- aqueous [LaCl2(OH)(H2O)4], distorted pentagonal bipyramidal, singlet: ωB97M-V/SMD//B3LYP-D4 with no outer waters La IAO atomic charge 1.45 e, average IAO charge per Cl ligand -0.68 e, average net charge per water ligand from IAO population analysis 0.12 e, hydroxo ligand charge q(OH) from IAO population analysis -0.57 e, net atomic charge of the most positive H from IAO population analysis 0.426 e